| Formula | Space group | Method | Principal EFG component Vzz at the Na site [×10²¹ V/m²] | Na-site field-gradient asymmetry parameter | Magnitude of the Na quadrupole coupling constant [MHz] | Highest pure quadrupole resonance frequency of sodium [MHz] | Principal EFG component Vzz at the Cu site [×10²¹ V/m²] | Cu-site field-gradient asymmetry parameter |
|---|---|---|---|---|---|---|---|---|
| CuNaTe | P4/nmm | DFT-r2SCAN | 0.055 | 0.00 | 0.139 | 0.069 | -0.40 | 0.00 |